Computed values

crystal	case	method	remark	distance between the attacked Nb and the leaving O [angstrom]	distance between the attacked Nb and the attacking H of the molecule [angstrom]	interatomic distance between the reacting molecule's attacking H and the migrating H [angstrom]	distance between the leaving O and the transferred H [angstrom]
amorphous Nb2O5	reaction Nb-O + H2 → Nb-H + H-O of one molecule with one Nb-O bond, at one 1.89 Å bond picked as typical, with the attacked Nb bonded to 7 O, and the leaving O to 2 Nb at an angle of 139° to the bond, in the product	r2SCAN+rVV10	a learned potential made the glass; other bonds change too; reducing the cations instead may be far more favourable; the attacked bond doesn't fully break	2.13	1.70	2.11	0.98